Calculations on the Sc-Nb-Mn compound ScNb₂Mn₉ in C2/m with r2SCAN yield a plasma energy of 1.14 eV, an rms electron group velocity at EF of 1.11 ×10⁵ m/s, an electrical resistivity times electron MFP of 44.8 ×10⁻¹⁶ Ω m², a lowest Drude plasma frequency of 1.09 eV, a maximum plasma frequency of 1.19 eV and a product of resistivity and electron mean free path along the most favourable axis of 40.0 ×10⁻¹⁶ Ω m².
Calculations on Ti2MnRh2CuAl2 in P-4m2 with r2SCAN yield a plasma energy of 3.21 eV, an rms electron group velocity at EF of 4.16 ×10⁵ m/s, an electrical resistivity times electron MFP of 20.8 ×10⁻¹⁶ Ω m², a lowest Drude plasma frequency of 2.97 eV, a maximum plasma frequency of 3.32 eV and a product of resistivity and electron mean free path along the most favourable axis of 20.1 ×10⁻¹⁶ Ω m².
Calculations on LaCuGe2 in Cmcm with r2SCAN yield a plasma energy of 3.47 eV, an rms electron group velocity at EF of 5.81 ×10⁵ m/s, an electrical resistivity times electron MFP of 26.3 ×10⁻¹⁶ Ω m², a lowest Drude plasma frequency of 2.60 eV, a maximum plasma frequency of 3.93 eV and a product of resistivity and electron mean free path along the most favourable axis of 22.6 ×10⁻¹⁶ Ω m².
Calculations on La4CoBiSb in Cmcm with r²SCAN+rVV10 yield a plasma energy of 2.41 eV, an rms electron group velocity at EF of 3.14 ×10⁵ m/s, an electrical resistivity times electron MFP of 29.8 ×10⁻¹⁶ Ω m², a lowest Drude plasma frequency of 2.37 eV, a maximum plasma frequency of 2.47 eV and a product of resistivity and electron mean free path along the most favourable axis of 26.8 ×10⁻¹⁶ Ω m².
Calculations on the potassium beryllium vanadium selenide K₂BeVSe₄ in Fddd with r²SCAN+rVV10 yield a plasma energy of 1.30 eV, an rms electron group velocity at EF of 2.39 ×10⁵ m/s, an electrical resistivity times electron MFP of 72.0 ×10⁻¹⁶ Ω m², a lowest Drude plasma frequency of 0.39 eV, a maximum plasma frequency of 2.19 eV and a product of resistivity and electron mean free path along the most favourable axis of 25.9 ×10⁻¹⁶ Ω m².
With r2SCAN, we obtain for the Mo-Co compound Mo₂Co in I4/mcm a plasma energy of 3.50 eV, an rms electron group velocity at EF of 2.69 ×10⁵ m/s, an electrical resistivity times electron MFP of 11.8 ×10⁻¹⁶ Ω m², a lowest Drude plasma frequency of 3.33 eV, a maximum plasma frequency of 3.83 eV and a product of resistivity and electron mean free path along the most favourable axis of 10.3 ×10⁻¹⁶ Ω m².
Calculations on the vanadium palladium germanide V₂Pd₈Ge in Immm with r2SCAN yield a plasma energy of 2.56 eV, an rms electron group velocity at EF of 2.36 ×10⁵ m/s, an electrical resistivity times electron MFP of 20.2 ×10⁻¹⁶ Ω m², a lowest Drude plasma frequency of 1.62 eV, a maximum plasma frequency of 3.51 eV and a product of resistivity and electron mean free path along the most favourable axis of 13.0 ×10⁻¹⁶ Ω m².
Calculations on the Ru-Pt-Al compound RuPt₂Al₄ in R-3m with r2SCAN yield a plasma energy of 4.86 eV, an rms electron group velocity at EF of 7.48 ×10⁵ m/s, an electrical resistivity times electron MFP of 16.1 ×10⁻¹⁶ Ω m², a lowest Drude plasma frequency of 2.97 eV, a maximum plasma frequency of 5.57 eV and a product of resistivity and electron mean free path along the most favourable axis of 12.2 ×10⁻¹⁶ Ω m².
With r2SCAN, we obtain for W₄Sc₂Ge₃C₃ in C2/c a plasma energy of 3.25 eV, an rms electron group velocity at EF of 3.64 ×10⁵ m/s, an electrical resistivity times electron MFP of 18.1 ×10⁻¹⁶ Ω m², a lowest Drude plasma frequency of 2.46 eV, a maximum plasma frequency of 3.62 eV and a product of resistivity and electron mean free path along the most favourable axis of 14.6 ×10⁻¹⁶ Ω m².
Calculations on the zirconium ruthenium silicide Zr₂Ru₅Si₃ in Cmc2₁ with r2SCAN yield a plasma energy of 1.76 eV, an rms electron group velocity at EF of 1.62 ×10⁵ m/s, an electrical resistivity times electron MFP of 29.4 ×10⁻¹⁶ Ω m², a lowest Drude plasma frequency of 1.31 eV, a maximum plasma frequency of 2.20 eV and a product of resistivity and electron mean free path along the most favourable axis of 20.8 ×10⁻¹⁶ Ω m².
Calculations on the Sc-Cu-Al compound Sc₂Cu₂Al in P4/mbm with r2SCAN yield a plasma energy of 4.10 eV, an rms electron group velocity at EF of 3.84 ×10⁵ m/s, an electrical resistivity times electron MFP of 12.0 ×10⁻¹⁶ Ω m², a lowest Drude plasma frequency of 3.20 eV, a maximum plasma frequency of 5.48 eV and a product of resistivity and electron mean free path along the most favourable axis of 7.13 ×10⁻¹⁶ Ω m².
Calculations on the rhodium iridium boride RhIr₅B₄ in C2/m with r2SCAN yield a plasma energy of 6.24 eV, an rms electron group velocity at EF of 7.21 ×10⁵ m/s, an electrical resistivity times electron MFP of 9.68 ×10⁻¹⁶ Ω m², a lowest Drude plasma frequency of 5.37 eV, a maximum plasma frequency of 7.13 eV and a product of resistivity and electron mean free path along the most favourable axis of 6.78 ×10⁻¹⁶ Ω m².
Calculations on the vanadium indium carbide V₂InC in P6₃/mmc with r2SCAN yield a plasma energy of 3.63 eV, an rms electron group velocity at EF of 3.37 ×10⁵ m/s, an electrical resistivity times electron MFP of 13.4 ×10⁻¹⁶ Ω m², a lowest Drude plasma frequency of 2.96 eV, a maximum plasma frequency of 3.92 eV and a product of resistivity and electron mean free path along the most favourable axis of 11.9 ×10⁻¹⁶ Ω m².
With r2SCAN, we obtain for the Ni-Au-Zn compound NiAu₈Zn₂ in C2/m a plasma energy of 5.74 eV, an rms electron group velocity at EF of 7.63 ×10⁵ m/s, an electrical resistivity times electron MFP of 12.1 ×10⁻¹⁶ Ω m², a lowest Drude plasma frequency of 5.03 eV, a maximum plasma frequency of 6.18 eV and a product of resistivity and electron mean free path along the most favourable axis of 10.5 ×10⁻¹⁶ Ω m².
With r2SCAN, we obtain for the Ba-Pt-Ga compound Ba₃Pt₂Ga₉ in Immm a plasma energy of 3.33 eV, an rms electron group velocity at EF of 5.08 ×10⁵ m/s, an electrical resistivity times electron MFP of 24.8 ×10⁻¹⁶ Ω m², a lowest Drude plasma frequency of 3.11 eV, a maximum plasma frequency of 3.70 eV and a product of resistivity and electron mean free path along the most favourable axis of 20.8 ×10⁻¹⁶ Ω m².
With r2SCAN, we obtain for Pd5Au2 in C2/c a plasma energy of 4.30 eV, an rms electron group velocity at EF of 3.24 ×10⁵ m/s, an electrical resistivity times electron MFP of 12.2 ×10⁻¹⁶ Ω m², a lowest Drude plasma frequency of 4.00 eV, a maximum plasma frequency of 4.49 eV and a product of resistivity and electron mean free path along the most favourable axis of 11.3 ×10⁻¹⁶ Ω m².